Simulation summary

crystal; symmetry; system; theory; percentage ratio of third-order to harmonic forces under classical thermal sampling; Γ_4ph as a percentage of Γ_total for heat-carrying phonons; coherences' conductivity κC as a percentage of total lattice thermal conductivity
BaSrSi; Pnma; 600 K; DFT (r2SCAN); 28; 22; 21
Ca₃(BO₃)P; P6₃/mmc; 300 K; DFT (r2SCAN); 14; 11; 10
InAl₂As₃; Cc; 600 K; r2SCAN+rVV10; 24; 19; 2
BiInIrO₆; P3̄1c; 300 K; DFT (r2SCAN); 16; 15; 21